Computed values

With DFT (PBEsol), we obtain for WRu (R-3m, rhombohedral) an average volume per atom of 14.6 Å³/atom.
Calculations on a (110) film of ruthenium monoaluminide (RuAl) (about 12 Å thick, with Zr for the outermost Al) with rev-vdW-DF2 yield a N(E) within ~0.2 eV of EF of 0.824 states/eV per atom.